[r2SCAN] Nb4FeP (space group I422, no. 97), (301) face: electron work function = 3.8 eV
[r2SCAN] Zr2RuAl3 (space group P63/mmc), (11-20) surface: electron work function = 4.0 eV
[r2SCAN] Ti5AlSb2 (space group I4/mcm, no. 140), (001) face: electron work function = 3.7 eV
[r2SCAN] ZrMnSi2 (space group Immm), (100) surface: electron work function = 4.1 eV